Simulation summary

## tetragonal Mg5AgSn4 in P4/mmm
WC results
electronic density of states near the Fermi level (within about 0.2 eV): 0.379 states/eV per atom

## ZrNbTe4 in C2/m, sheet, 2 layers
v2-sregTM results
electronic density of states near the Fermi level (within about 0.2 eV): 0.581 states/eV per atom

## trigonal Zr3RuRh2 in P-3m1, (10-10)-oriented surface, 15.9-Å-thick slab
DFT (PBEsol) results
electronic density of states near the Fermi level (within about 0.2 eV): 0.784 states/eV per atom

## Ti2NbC, (100) thin film, ≈10-Å-thick layer with the outermost Ti substituted by Cr, indices in the ordered crystal's lattice basis
HSE06 hybrid DFT results
electronic density of states near the Fermi level (within about 0.2 eV): 0.359 states/eV per atom
spin polarization near EF: -2.84 %
max. atomic spin moment ms: 2.451 Bohr magnetons

## monoclinic Pd5Al6 in C2/m, (1 1 0)-oriented surface, 11.0-Å-thick slab
r2SCAN+rVV10 results
electronic density of states near the Fermi level (within about 0.2 eV): 0.424 states/eV per atom

## orthorhombic SrCaInN in Cmcm
MS-PBEl results
electronic density of states near the Fermi level (within about 0.2 eV): 0.313 states/eV per atom

## Ba6Pt2Au in P-31m, (10-10) surface, 20.5 Å film
BEEF-vdW results
electronic density of states near the Fermi level (within about 0.2 eV): 0.743 states/eV per atom

## orthorhombic ordered Ge2.5Si1.5C in Imm2, (1 0 0)-oriented surface, 7.2-Å-thick slab
DFT-LDA results
electronic density of states near the Fermi level (within about 0.2 eV): 0.284 states/eV per atom

## IrSnSe4 in C2/m, sheet, 2 layers
rVV10 results
electronic density of states near the Fermi level (within about 0.2 eV): 0.679 states/eV per atom

## tetragonal WPtAu in P4/nmm, (1 0 0)-oriented surface, 9.7-Å-thick slab
optB88-vdW results
electronic density of states near the Fermi level (within about 0.2 eV): 0.578 states/eV per atom

## rhombohedral Ag3Cu4 in R-3m
r2SCAN+SOC results
electronic density of states near the Fermi level (within about 0.2 eV): 0.273 states/eV per atom

## ThCr2Si2-type SrRh2As2, (1 0 1)-oriented surface, 15.2-Å-thick slab
HISS results
electronic density of states near the Fermi level (within about 0.2 eV): 0.230 states/eV per atom

## tetragonal V3Te2 in I4/mmm
r2SCAN+D3(BJ) results
electronic density of states near the Fermi level (within about 0.2 eV): 0.732 states/eV per atom

## monoclinic BaAu4As2 in C2/m
HISS results
electronic density of states near the Fermi level (within about 0.2 eV): 0.179 states/eV per atom

## trigonal InGeGaTe3 in P3m1, (11-20)-oriented surface, 8.4-Å-thick slab
MS1 results
electronic density of states near the Fermi level (within about 0.2 eV): 0.221 states/eV per atom

## hexagonal TaB2, (10-11)-oriented surface, 12.4-Å-thick slab
HISS results
electronic density of states near the Fermi level (within about 0.2 eV): 0.174 states/eV per atom

## orthorhombic CoNiAs in Pnma, (0 1 0)-oriented surface, 5.2-Å-thick slab
DFT-LDA results
electronic density of states near the Fermi level (within about 0.2 eV): 0.745 states/eV per atom

## cubic BaSrPdAg in F-43m, (1 1 0)-oriented surface, 16.2-Å-thick slab
DFT (PBEsol) results
electronic density of states near the Fermi level (within about 0.2 eV): 0.661 states/eV per atom

## tetragonal TiRu5Si4 in P4/mmm, (1 1 0)-oriented surface, 4.2-Å-thick slab
r2SCAN+SOC results
electronic density of states near the Fermi level (within about 0.2 eV): 0.738 states/eV per atom

## V10Mn in C2/m, (100) surface, 6.9 Å film
r2SCAN meta-GGA results
electronic density of states near the Fermi level (within about 0.2 eV): 1.249 states/eV per atom

## monoclinic ScZr2Au6 in C2/m, (0 1 0)-oriented surface, 23.0-Å-thick slab
HSE06 hybrid DFT results
electronic density of states near the Fermi level (within about 0.2 eV): 0.352 states/eV per atom

## tetragonal Sr2Pd in I4/mcm
r2SCAN+D3(BJ)-ATM results
electronic density of states near the Fermi level (within about 0.2 eV): 0.479 states/eV per atom

## trigonal Rh3NiGa2 in P-3m1, (11-20)-oriented surface, 4.2-Å-thick slab
DFT (PBEsol) results
remark: doubtful
electronic density of states near the Fermi level (within about 0.2 eV): 1.131 states/eV per atom

## tetragonal Pt3Cu4 in I4/mmm, (0 0 1)-oriented surface, 12.1-Å-thick slab
optB88-vdW results
electronic density of states near the Fermi level (within about 0.2 eV): 0.653 states/eV per atom

## HfZrBiSb, (11-20) thin film, ~10 Å thick
optB88-vdW results
electronic density of states near the Fermi level (within about 0.2 eV): 0.669 states/eV per atom

## FeIr2Rh, (100) thin film, ~8 Å thick ({110} of the parent tetragonal lattice), outermost Fe replaced by Ru
DFT-LDA results
electronic density of states near the Fermi level (within about 0.2 eV): 1.393 states/eV per atom
spin polarization near EF: -0.57 %
max. atomic spin moment ms: 2.309 Bohr magnetons

## VRh in P4/mmm, (101) surface, 10.8 Å film
r2SCAN+rVV10 results
remark: doubtful: the cells may differ in a second way, such as a distortion that only some of them made, so their differences needn't come from the stated change
electronic density of states near the Fermi level (within about 0.2 eV): 0.830 states/eV per atom

## tetragonal MoPtPdNi in P4mm, (1 1 0)-oriented surface, 3.8-Å-thick slab
EV93 results
electronic density of states near the Fermi level (within about 0.2 eV): 1.340 states/eV per atom

## orthorhombic Ti2Ni in Cmcm, (1 1 0)-oriented surface, 8.5-Å-thick slab
DFT-LDA results
electronic density of states near the Fermi level (within about 0.2 eV): 1.432 states/eV per atom

## Nb2MoTe6 in C2/m
rev-vdW-DF2 results
remark: doubtful
electronic density of states near the Fermi level (within about 0.2 eV): 0.359 states/eV per atom

## NiSbAs in Pmn21
DFT-LDA results
electronic density of states near the Fermi level (within about 0.2 eV): 0.405 states/eV per atom
Voigt–Reuss–Hill shear modulus: 54.14 GPa
Hill-averaged Young's modulus: 141.5 GPa
Poisson's ratio (Hill): 0.307
longitudinal wave speed cL in a polycrystal: 4.952 km s⁻¹
transverse sound velocity vt of the polycrystalline aggregate: 2.613 km s⁻¹

## monoclinic Zr2Ti3RuN6 in C2/m, (0 1 0)-oriented surface, 13.8-Å-thick slab
DFT (PBEsol) results
electronic density of states near the Fermi level (within about 0.2 eV): 0.674 states/eV per atom